Computed values

| Formula | Functional | Net Bader charge on the adsorbate [e] | Work function change on adsorption (one adsorbate per 1.19 nm²) [eV] | Highest harmonic wavenumber of the adsorbate [cm-1] |
|---|---|---|---|---|
| Ir(100) with adsorbed Ir(CH₂CHCHCH₂) | rev-vdW-DF2 | -0.02 | -0.92 | 3081 |